Si, point defect $\mathrm{Au_{Si}}$, charge +1, spin 1, about Cs symmetry, nucleus: Si with 3 Si at 2.34 to 2.35 Å and 1 Au at 2.44 Å, 2.44 Å from the atom with the most spin / DD-PBE0 on HSE06 geometries (remark: the ground state is unsure; the isotropic part lacks core polarization) / ²⁹Si Fermi contact term -36.6 MHz / ²⁹Si anisotropic hyperfine parameter b (with A∥ = a + 2b) -15.2 MHz